SmP3O9 (C2221) by DFT (r2SCAN) → Sm 5d orbital occupancy per atom 1.1, barycentre of the filled part of the Sm 5d band referenced to the valence band edge E_v -3.74 eV, P 3p orbital occupancy per atom 1.1, barycentre of the filled part of the P 3p band referenced to the valence band edge E_v -5.90 eV, O 2p orbital occupancy per atom 5.0, barycentre of the filled part of the O 2p band referenced to the valence band edge E_v -3.02 eV
C10H7Cl2NO (P-1) by r²SCAN+rVV10 → C 2p orbital occupancy per atom 2.7, barycentre of the filled part of the C 2p band referenced to the valence band edge E_v -5.45 eV, H 1s orbital occupancy per atom 0.7, barycentre of the filled part of the H 1s band referenced to the valence band edge E_v -5.92 eV, O 2p orbital occupancy per atom 4.1, barycentre of the filled part of the O 2p band referenced to the valence band edge E_v -4.73 eV
N3Sc2Ta (Pnma) by DFT (r2SCAN) → Sc 3d orbital occupancy per atom 1.5, scandium 3d band centre (filled states only, Fermi level at zero) -4.38 eV, Ta 5d orbital occupancy per atom 3.1, tantalum 5d band centre (filled states only, Fermi level at zero) -4.61 eV, N 2p orbital occupancy per atom 4.2, nitrogen 2p band centre (filled states only, Fermi level at zero) -5.18 eV
ordered K0.5Na0.5GaI2 (P2/m) by r²SCAN+rVV10 → K 3p orbital occupancy per atom 6.0, barycentre of the filled part of the K 3p band referenced to the valence band edge E_v -13.29 eV, Ga 4s orbital occupancy per atom 2.0, barycentre of the filled part of the Ga 4s band referenced to the valence band edge E_v -3.39 eV, Ga 4p orbital occupancy per atom 1.0, I 5p orbital occupancy per atom 5.4
Ga2NiPt2ZnZr3 (Amm2) by DFT (r2SCAN) → Zr 4d orbital occupancy per atom 3.1, zirconium 4d band centre (filled states only, Fermi level at zero) -2.64 eV, Ni 3d orbital occupancy per atom 8.9, nickel 3d band centre (filled states only, Fermi level at zero) -2.04 eV, Pt 5d orbital occupancy per atom 8.8, platinum 5d band centre (filled states only, Fermi level at zero) -4.18 eV
Rb2Np(PO4)2 (P-3) by r²SCAN+U → Rb 4p orbital occupancy per atom 6.0, barycentre of the filled part of the Rb 4p band referenced to the valence band edge E_v -9.42 eV, Np 6d orbital occupancy per atom 1.4, barycentre of the filled part of the Np 6d band referenced to the valence band edge E_v -4.48 eV, Np 5f orbital occupancy per atom 3.7, barycentre of the filled part of the Np 5f band referenced to the valence band edge E_v -0.80 eV
K2OSb2Sc2 (I4/mmm) by r²SCAN+rVV10 → K 3p orbital occupancy per atom 6.0, potassium 3p band centre (filled states only, Fermi level at zero) -14.54 eV, Sc 3d orbital occupancy per atom 1.6, scandium 3d band centre (filled states only, Fermi level at zero) -2.58 eV, Sb 5s orbital occupancy per atom 1.7, antimony 5s band centre (filled states only, Fermi level at zero) -8.65 eV
AcGa2PdPt2 (P-3m1) by DFT (r2SCAN) → Pt 5d orbital occupancy per atom 8.9, platinum 5d band centre (filled states only, Fermi level at zero) -3.65 eV, Ga 4s orbital occupancy per atom 1.2, gallium 4s band centre (filled states only, Fermi level at zero) -7.10 eV, Ga 4p orbital occupancy per atom 2.1, gallium 4p band centre (filled states only, Fermi level at zero) -3.81 eV
InMg2Sc3 (P4/mmm) by DFT (r2SCAN) → Sc 3d orbital occupancy per atom 2.0, scandium 3d band centre (filled states only, Fermi level at zero) -1.07 eV, In 5s orbital occupancy per atom 1.3, indium 5s band centre (filled states only, Fermi level at zero) -5.82 eV, In 5p orbital occupancy per atom 2.7, indium 5p band centre (filled states only, Fermi level at zero) -2.27 eV
Ba3Ga2GeSi (Imm2) by DFT (r2SCAN) → Ba 5p orbital occupancy per atom 6.0, barium 5p band centre (filled states only, Fermi level at zero) -13.94 eV, Ga 4s orbital occupancy per atom 1.2, gallium 4s band centre (filled states only, Fermi level at zero) -6.53 eV, Ga 4p orbital occupancy per atom 2.6, gallium 4p band centre (filled states only, Fermi level at zero) -2.67 eV
K2SeTe2Ti (P-1) by r²SCAN+rVV10 → K 3p orbital occupancy per atom 6.0, barycentre of the filled part of the K 3p band referenced to the valence band edge E_v -13.46 eV, Ti 3d orbital occupancy per atom 2.7, barycentre of the filled part of the Ti 3d band referenced to the valence band edge E_v -1.75 eV, Te 5s orbital occupancy per atom 1.8, barycentre of the filled part of the Te 5s band referenced to the valence band edge E_v -9.65 eV
K3TlPu2S6 (C2/m) by r²SCAN+rVV10 → K 3p orbital occupancy per atom 6.0, barycentre of the filled part of the K 3p band referenced to the valence band edge E_v -13.51 eV, Tl 6s orbital occupancy per atom 1.9, barycentre of the filled part of the Tl 6s band referenced to the valence band edge E_v -3.51 eV, Tl 6p orbital occupancy per atom 1.0, Pu 6d orbital occupancy per atom 2.4
Au2Co2Zr7 (Imm2) by DFT (r2SCAN) → Zr 4d orbital occupancy per atom 3.1, zirconium 4d band centre (filled states only, Fermi level at zero) -1.74 eV, Co 3d orbital occupancy per atom 7.9, cobalt 3d band centre (filled states only, Fermi level at zero) -2.13 eV, Au 5d orbital occupancy per atom 9.5, gold 5d band centre (filled states only, Fermi level at zero) -5.42 eV
C6H9NO7S (P-1) by r²SCAN+rVV10 → N 2p orbital occupancy per atom 2.0, barycentre of the filled part of the N 2p band referenced to the valence band edge E_v -7.16 eV, S 3p orbital occupancy per atom 1.5, barycentre of the filled part of the S 3p band referenced to the valence band edge E_v -6.41 eV
Ca6GeO8 (Fm-3m) by DFT (r2SCAN) → Ge 4s orbital occupancy per atom 0.7, barycentre of the filled part of the Ge 4s band referenced to the valence band edge E_v -6.30 eV, Ge 4p orbital occupancy per atom 1.0, barycentre of the filled part of the Ge 4p band referenced to the valence band edge E_v -3.24 eV, O 2p orbital occupancy per atom 5.3, barycentre of the filled part of the O 2p band referenced to the valence band edge E_v -1.22 eV
C12H15IO6 (P2_1) by r²SCAN+rVV10 → I 5p orbital occupancy per atom 4.9, barycentre of the filled part of the I 5p band referenced to the valence band edge E_v -1.52 eV
ScCo4Sb2 (P42/mnm) by DFT (r2SCAN) → Sb 5p orbital occupancy per atom 3.9, antimony 5p band centre (filled states only, Fermi level at zero) -4.29 eV
AuLaNi (C2/m) by DFT (r2SCAN) → Au 5d orbital occupancy per atom 9.6, gold 5d band centre (filled states only, Fermi level at zero) -4.91 eV
HfMoPdZr (F-43m) by DFT (r2SCAN) → Hf 5d orbital occupancy per atom 2.9, hafnium 5d band centre (filled states only, Fermi level at zero) -2.12 eV, Zr 4d orbital occupancy per atom 2.9, zirconium 4d band centre (filled states only, Fermi level at zero) -2.14 eV, Mo 4d orbital occupancy per atom 5.6, molybdenum 4d band centre (filled states only, Fermi level at zero) -1.40 eV
LaMg3PtRh2Y2 (Amm2) by DFT (r2SCAN) → La 5d orbital occupancy per atom 2.5, lanthanum 5d band centre (filled states only, Fermi level at zero) -2.29 eV, La 4f orbital occupancy per atom 0.2, lanthanum 4f band centre (filled states only, Fermi level at zero) -1.76 eV, Y 4d orbital occupancy per atom 2.1, yttrium 4d band centre (filled states only, Fermi level at zero) -2.18 eV
La3Ni3Ru (C2/m) by DFT (r2SCAN) → Ru 4d orbital occupancy per atom 7.5, ruthenium 4d band centre (filled states only, Fermi level at zero) -2.11 eV
Br4La4Os (C2/c) by r²SCAN+rVV10 → La 5d orbital occupancy per atom 2.0, barycentre of the filled part of the La 5d band referenced to the valence band edge E_v -2.24 eV, La 4f orbital occupancy per atom 0.2, barycentre of the filled part of the La 4f band referenced to the valence band edge E_v -2.18 eV, Os 5d orbital occupancy per atom 6.8, barycentre of the filled part of the Os 5d band referenced to the valence band edge E_v -2.07 eV
CsF3K2 (P-3m1) by DFT (r2SCAN) → Cs 5p orbital occupancy per atom 5.9, barycentre of the filled part of the Cs 5p band referenced to the valence band edge E_v -5.27 eV, K 3p orbital occupancy per atom 6.0, barycentre of the filled part of the K 3p band referenced to the valence band edge E_v -9.81 eV, F 2p orbital occupancy per atom 5.8, barycentre of the filled part of the F 2p band referenced to the valence band edge E_v -0.30 eV
Pt9Sn2Zn (P4/mmm) by DFT (r2SCAN) → Sn 5p orbital occupancy per atom 2.5, tin 5p band centre (filled states only, Fermi level at zero) -5.21 eV
As3PtTe4Y8 (R-3m) by r²SCAN+rVV10 → Y 4d orbital occupancy per atom 2.0, Pt 5d orbital occupancy per atom 8.9, platinum 5d band centre (filled states only, Fermi level at zero) -3.68 eV, As 4s orbital occupancy per atom 1.5, arsenic 4s band centre (filled states only, Fermi level at zero) -11.22 eV, As 4p orbital occupancy per atom 4.0
Fr2Mg2S3 (C2/m) by r²SCAN+rVV10 → S 3p orbital occupancy per atom 5.4, barycentre of the filled part of the S 3p band referenced to the valence band edge E_v -1.59 eV
Al2PdRu (Fm-3m) by DFT (r2SCAN) → Ru 4d orbital occupancy per atom 7.8, ruthenium 4d band centre (filled states only, Fermi level at zero) -2.76 eV, Pd 4d orbital occupancy per atom 9.3, palladium 4d band centre (filled states only, Fermi level at zero) -4.78 eV, Al 3p orbital occupancy per atom 2.0, aluminum 3p band centre (filled states only, Fermi level at zero) -4.72 eV
C7H5Cl2NO (P-1) by r²SCAN+rVV10 → N 2p orbital occupancy per atom 3.2, barycentre of the filled part of the N 2p band referenced to the valence band edge E_v -4.46 eV, Cl 3p orbital occupancy per atom 5.1, barycentre of the filled part of the Cl 3p band referenced to the valence band edge E_v -3.28 eV
Ru4Sc5Zr (P4/mmm) by DFT (r2SCAN) → Sc 3d orbital occupancy per atom 1.8, scandium 3d band centre (filled states only, Fermi level at zero) -1.76 eV, Zr 4d orbital occupancy per atom 3.1, zirconium 4d band centre (filled states only, Fermi level at zero) -1.00 eV, Ru 4d orbital occupancy per atom 7.6, ruthenium 4d band centre (filled states only, Fermi level at zero) -1.76 eV
CmZnAl3 (I4mm) by DFT (r2SCAN) → Al 3p orbital occupancy per atom 2.3, aluminum 3p band centre (filled states only, Fermi level at zero) -3.64 eV
Sc4InN3 (P63/mmc) by DFT (r2SCAN) → Sc 3d orbital occupancy per atom 1.5, scandium 3d band centre (filled states only, Fermi level at zero) -3.23 eV, In 5s orbital occupancy per atom 1.2, indium 5s band centre (filled states only, Fermi level at zero) -5.26 eV, In 5p orbital occupancy per atom 2.3, indium 5p band centre (filled states only, Fermi level at zero) -2.37 eV
BPt5Y2 (Cm) by DFT (r2SCAN) → Y 4d orbital occupancy per atom 1.9, yttrium 4d band centre (filled states only, Fermi level at zero) -3.72 eV, Pt 5d orbital occupancy per atom 8.9, platinum 5d band centre (filled states only, Fermi level at zero) -3.87 eV, B 2p orbital occupancy per atom 2.6, boron 2p band centre (filled states only, Fermi level at zero) -5.22 eV